Q: What does DFT (r2SCAN) give for a neutral O vacancy in double perovskite Ba2CdWO6 (Fm-3m) (30-atom cell)?
A: The largest host-atom relaxation distance is 0.735 Å.

Task: estimate the DFT (LDA) result for a substitutional chlorine impurity at the bromine site in Ca₃Cu₂O₄Br₂ (I4/mmm) (doped with 25% chlorine).
Answer: average DOS within approximately ±0.4 eV of the Fermi level 0.149 states/eV per atom

Q: What does DFT (LDA) give for a neutral mercury self-interstitial in Cd₄HgS₂Se₃ (P1) (30 atoms per supercell, pure elements as reference) (remark: doubtful: it includes the strain energy of another functional's geometry)?
A: The formation energy is 1.4 eV.

Q: What does MS-PBEl give for a (101) slab of tetragonal VIr (4.4 Å thick layer) (remark: doubtful)?
A: The average DOS within approximately ±0.2 eV of the Fermi level is 1.161 states/eV per atom.

Q: What does hybrid DFT (HSE06) give for a (001) slab of ZrPtSi₂ (Cmcm) (9.8 Å thick layer)?
A: The average DOS within approximately ±0.2 eV of the Fermi level is 0.339 states/eV per atom.

Q: What does DFT (r2SCAN) give for TiMnRuAl (F-43m) (remark: doubtful)?
A: The unit cell dimension a is 6.107 Å.

Task: estimate the hybrid DFT (HSE06) result for a (100) slab of LaCoN₃ (P-1) (4.0 Å thick layer).
Answer: IP 3.9 eV

Q: What does DFT (PBEsol) give for La₂PdZnAs₂O₂ (P-4m2)?
A: The average DOS within approximately ±0.4 eV of the Fermi level is 0.387 states/eV per atom.